Calculations on a Co-on-La substitution (CoLa) in A-type La₂O₃ (charge +3, spin 5/2, about Cs symmetry, nucleus: La with 6 O at 2.33 to 2.63 Å, 3.56 Å from the atom with the most spin) with PBEsol on HSE06 geometries (remark: a lower, rearranged state exists; not a gapped ground state in this method) yield a Voronoi atomic spin population ρ of 0.007 electrons.
With RPBE on rescaled PBEsol geometries, we obtain for the [0001] step on the (101̄0) surface of Co (space group P6₃/mmc) (unreconstructed, terrace ending in a close pair of planes, one layer high, from the vicinal (4-1-30) surface with terraces 8.6 Å wide, lowest-energy edge termination in PBEsol, whose least coordinated atom is Co with 7 neighbours) (remark: such dipoles came out smaller than the few measured ones) a dipole moment per step-edge period μ_step (positive for a work function decrease) of 0.171 D.
With r²SCAN+rVV10, we obtain for HCl-dosed m-ZrO₂(1̄11), initially clean, at an uptake of 3.0 HCl nm⁻² (1.33 nm² cell) (remark: a rebuilt layer, which a real surface needn't reach) a valence band maximum of the slab's upper half relative to vacuum of -7.34 eV and a LUMO energy of the top half of the slab with respect to the vacuum level of -3.12 eV.
Calculations on a Pd-on-Ru substitution (PdRu) in Ru₂Al₃ (space group I4/mmm) with r2SCAN yield a net Bader charge of palladium of -1.99 e, a magnetic moment on the Pd atom of 0 Bohr magnetons, a relaxation volume ΔV_rel of 1.7 Å³, a closest Pd-Al contact of 2.57 angstrom and a closest Pd-Ru contact of 2.96 angstrom.
With r²SCAN+rVV10, we obtain for the etch reaction 1/2 Ga2O3(s) + 3 HCl(g) + 2 THF(g) → GaCl3(THF)2(g) + 1.5 H2O(g) of solid Ga₂O₃ (space group C2/m) an overall reaction energy, normalized per atom removed of -1.78 eV.
Calculations on the Hf–Zn complex (HfIn–ZnGa) in InGaZnO₄ (space group P2/m) (Ga and Zn ordered in rows, charge +1, spin 1/2, on the In site with 6 O at a mean 2.19 Å, about Cs symmetry, nucleus: O with 1 Ga at 1.94 Å and 2 Zn at 2.05 Å, with the most spin) with HSE06 yield a ¹⁷O A-tensor eigenvalue of smallest magnitude of 69.3 MHz, a principal component of A(¹⁷O) with the second-largest magnitude of 69.6 MHz, a ¹⁷O principal hyperfine coupling constant (largest in magnitude) of -305 MHz and a core correction A_1c to the ¹⁷O Fermi-contact hyperfine coupling of 107 MHz.
Calculations on the reaction Si-O + CH3OH → Si-OCH3 + H-O of one molecule with one Si-O bond in organosilicate glass (SiCOH) with CH2 as a quarter of its bridges (modelled as Si32C16O48H32) (at one 1.63 Å bond picked for a low transition state, with the attacked Si bonded to 4 O, and the leaving O to 2 Si at an angle of 134° to the bond) with PBE0-D3(BJ) on r²SCAN+rVV10 geometries (remark: the same calculation in r2SCAN+rVV10 missed its lab check on reaction energies; the glass is a bond-switching model) yield a net reaction energy E_rxn (reference: molecule in vacuum and empty glass matrix, negative values favorable) of -0.12 eV.
With r²SCAN on HSE06 geometries, we obtain for the Cu–N complex (CuZn–NO) in wurtzite ZnO (charge -1, spin 1/2, about C3v symmetry, nucleus: Zn with 4 O at 1.95 to 1.98 Å, 3.25 Å from the atom with the most spin, mean of 3 alike) (remark: the isotropic part lacks core polarization) an isotropic hyperfine coupling constant of ⁶⁷Zn of 2.06 MHz and a Zn-67 anisotropic HFCC A_dip (A∥ = A_iso + 2A_dip) of 0.45 MHz.
With PW6B95-D3(BJ)//ωB97X-D3(BJ), we obtain for an intermediate of the gas-phase ligand exchange Rh(CH3)3F3 + Al(CH3)3 → Rh(CH3)4F2 + Al(CH3)2F (doublet, whose only reacting bonds are the old Al-C and the new Al-F, off the path) (remark: not checked against measurements; a species has a lower, rearranged form) a relative enthalpy at 298 K (vs. separated reactants) of -263.8 kJ/mol.
Calculations on an Al atom (bonded to 4 O at 1.70 to 1.89 Å; 2.9 Å from the defect's centre; 3.2 Å into the amorphous Al2O3 from the interface) at an O vacancy with added 2 H (charge +2; 0.4 Å into the amorphous Al2O3 from the interface) in a stack of a-Al₂O₃/a-SiO₂ stack with r²SCAN ΔSCF on HSE06 geometries (remark: atoms' shifts narrowly missed their lab check; one small model of the interface; includes a wider rearrangement of the stack; the frozen core made Al's shifts 12% off in test molecules) yield an Al 2p binding energy shift relative to the average inside the defect-free amorphous Al₂O₃ of 1.47 eV.
With HSE06, we obtain for a Sb-on-S substitution (SbS) in Ge₄SeS₃ (space group P1̄) (an ordered alloy, on the 2i site with 3 Ge neighbours at a mean 2.44 Å) (remark: may be too deep; a charge may not be stable; not checked against measurements) a donor level (0/+) above E_v of 0.23 eV, a donor level (0/+) below E_c of 1.41 eV, an acceptor level (−/0) above E_v of 0.43 eV and an acceptor level (−/0) below E_c of 1.20 eV.
Calculations on gaseous B(OiPr)3 (name: triisopropoxyborane) with G0W0@ωB97X-D3(BJ)//ωB97X-D3(BJ) yield an ionisation energy of occupied level 13, counted from the highest, degenerate levels grouped of 15.6 eV, an ionisation energy of occupied level 14, counted from the highest, degenerate levels grouped of 17.1 eV, an ionisation energy of occupied level 15, counted from the highest, degenerate levels grouped of 17.8 eV, an ionisation energy of occupied level 16, counted from the highest, degenerate levels grouped of 19.6 eV and an ionisation energy of occupied level 17, counted from the highest, degenerate levels grouped of 19.9 eV.
Calculations on a-Ta₄₈Al₁₂N₄₀ (melt-quenched) with PBEsol (remark: a learned potential made the glass) yield a typical distance from each Al atom to its closest Al neighbor of 2.79 angstrom, a typical nearest-neighbor distance d_NN from Al sites to N atoms of 1.96 angstrom, a typical nearest-neighbor distance d_NN from Al sites to Ta atoms of 2.74 angstrom, a typical distance from each N atom to its closest N neighbor of 2.72 angstrom, a typical nearest-neighbor distance d_NN from N sites to Ta atoms of 2.06 angstrom and a typical distance from each Ta atom to its closest Ta neighbor of 2.82 angstrom.
Calculations on gaseous AlMe(OAc) (name: (acetato)(methyl)aluminium) with binary-encounter-Bethe (BEB) theory on G0W0 levels//ωB97X-D3(BJ) (remark: not checked against measurements) yield a k_iz (Maxwellian, T_e = 2 eV) of 6.4e-16 m³/s, a k_iz (Maxwellian, T_e = 3 eV) of 3.7e-15 m³/s, a k_iz (Maxwellian, T_e = 5 eV) of 2e-14 m³/s and a k_iz (Maxwellian, T_e = 10 eV) of 9.8e-14 m³/s.
With r²SCAN+rVV10, we obtain for W on Mo's site in free-standing monolayer MoS2 (2H) under 4% biaxial tension (remark: a lower bound, as the guest's own compounds aren't counted; not checked against measurements) a formation energy of the neutral defect, Mo-rich, relative to body-centred cubic W of 0.21 eV and a formation energy of the neutral defect, S-rich, relative to body-centred cubic W of -2.42 eV.
Calculations on an O atom (neighbours Ga at 1.95 Å (which has 4 O), In at 2.09 Å (4 O), In at 2.26 Å (5 O), In at 2.43 Å (6 O); 2.96 Å from the defect) at an O vacancy holding one H (charge +1; as H on metal; the missing O was bonded to 2 In and 2 Ga; nearest metals Ga at 1.9 Å, In at 2.3 Å, Ga at 2.5 Å, In at 2.8 Å and Ga at 3.6 Å) in amorphous mixed oxide of indium, gallium and zinc in the atomic proportions 2:3:1 with r²SCAN ΔSCF (remark: not checked against measurements; a learned potential made the glass; without the cell's charged background, about 0.2 eV higher per unit of positive charge) yield an O 1s binding energy relative to the average for oxygen in the defect-free film of 0.68 eV.
Calculations on the reaction O-SiH3* + Me2NNH2 → O-SiH2(NHNMe2)* + H2 (co-reactant's ligand exchange; following O-H* + SiH3(NiPr2) → O-SiH3* + HNiPr2; the grafted Si is bonded to one O of the surface) on (101) face of α-cristobalite (SiO₂) bearing 4.9 single silanols (≡Si–OH) per square nanometre (1.63 nm² cell) with HSE06-D3(BJ)//r²SCAN+rVV10 with a ωB97M-V cluster correction (remark: r2SCAN+rVV10 missed its lab check on barriers) yield an E_act (adsorbed reactants → TS) of 1.66 eV, an energy of the activated complex with the isolated reactants taken as zero of 0.73 eV and a transition-state energy relative to the adsorbed products of 1.66 eV.
Calculations on single Ti atom on Te-deficient freestanding monolayer 1H-MoTe₂, one Te atom removed from the top surface with r²SCAN+rVV10 (remark: this method missed its lab check) yield an E_ads at the most favorable site, referenced to the isolated atom, positive for binding of 5.42 eV, an energy of the transition state for crossing the sheet, with the free atom as zero of -2.14 eV, a formation energy at the most stable site, referenced to bulk Ti of -0.55 eV, an energy of the penetration transition state referenced to bulk Ti of 2.74 eV, a most favorable site energy, adatom on the perfect sheet as reference of -3.60 eV and a transition-state energy of through-layer migration, adatom on the pristine layer as reference of -0.31 eV.
With TASK on r²SCAN+rVV10 geometries, we obtain for (0001)-oriented wurtzite Al₀.₆₇Sc₀.₃₃N between shorted (110)-oriented tungsten electrodes (10 cation planes thick, ordered alloy with zigzag chains of the rarer cation, bcc W strained to fit the film, abrupt single-domain model) (remark: the same calculation in HSE06 missed its lab check) an n-type SBH (polarization away from the interface) of 1.30 eV, a Schottky barrier for electrons Φ_Bn (P toward the contact) of 1.86 eV, a p-type Schottky barrier with polarisation pointing away from the interface of 2.68 eV and a hole Schottky barrier height with polarization pointing toward the interface of 2.12 eV.
Calculations on the reaction N-H* + SiH3(NiPr2) → N-SiH3* + HNiPr2 (first ligand exchange) on Si(100)-(2×1):NH₂,H (1 NH₂ + 1 H per dimer, all NH₂ on one side of the row) (1.18 nm² cell) with transition-state theory on rev-vdW-DF2//r²SCAN+rVV10 (remark: r2SCAN+rVV10 missed its lab check on barriers) yield a log_10 k(100 °C) for barrier crossing by the adsorbed reactant (k in s⁻¹) of 1.8, a log_10 k(200 °C) for barrier crossing by the adsorbed reactant (k in s⁻¹) of 3.9, a log_10 k(300 °C) for barrier crossing by the adsorbed reactant (k in s⁻¹) of 5.2 and a log_10 k(400 °C) for barrier crossing by the adsorbed reactant (k in s⁻¹) of 6.2.
Calculations on solid Al2(CH2SiMe3)4(dmae)2 (CH2SiMe3 has SMILES C[Si](C)(C)[CH2-]) (molecular crystal, space group C2/c, 2 formula units per primitive cell, hypothetical packing copied from the In analogue) with rev-vdW-DF2 yield a density ρ of 1.085 g/cm^3 and a cell edge length parallel to the unique axis of 17.301 angstrom.
With HSE06 on r²SCAN+rVV10 geometries, we obtain for polar orthorhombic HfO₂ (Pca2₁) with N on 3.12% of anion sites, charge-compensated by vacancies on 1.56% of O sites (clamped to the polar phase's (111) plane at 0% biaxial strain, in its own lowest orientation, Hf32O61N2 cell) (remark: not checked against measurements) a highest occupied level relative to that of the polar Pca2_1 film, aligned at the anions of 0.00 eV and a CBM relative to the polar Pca21 film's CBM, anion-aligned of 0.00 eV.
Calculations on the reaction CH3CH2I* → CH2CH2I* + H* on Rh(111) precovered with 1.9 (Cp) per nm² (1.57 nm² cell) with rev-vdW-DF2 (remark: not checked against measurements; an adsorbed state may be short-lived) yield a reaction energy relative to isolated adsorbed species, without coadsorbate interactions of 0.13 eV.
Calculations on interstitial H in amorphous In2O3 (in cells of 150 atoms) (150-atom sample no. 3, Fermi level at the conduction band minimum, against ½H2) with DD-PBE0 (remark: a learned potential made the glass; the activation energy is too high, to judge by measurements on In-Ga-Zn oxides) yield a sum of the lowest formation energy and the long-range migration barrier, charge +1 of -0.14 eV.